First-principles data

Compound	Space group	System	Theory	Result
rhombohedral HgCrF₆	R-3, No. 148	neutral Arᵢ, 32-atom simulation cell	r2SCAN	maximum host-atom displacement 1.072 angstrom
trigonal Hf₃CrAl₂C₂	P3m1, No. 156	N_C (next to 3 Cr and 3 Hf), 1 in every 8 substituted	PBEsol+DMFT	largest long-lived d-shell local moment in the paramagnetic state 1.355 μ_B; largest instantaneous d-shell magnetic moment 2.394 μ_B
MgZrSb2	P-3m1	-	PBEsol	B0 67 GPa
monoclinic BaVAs₂O₈	C2/m, No. 12	(100) facet, 4.1 Å thick	r²SCAN+SOC	net magnetic moment μ 0.08 Bohr magnetons per atom